First-principles data

We ran r2SCAN+rVV10 on CuInUSe3 [Cmcm] and found that its calculated bandgap is 0.3 eV.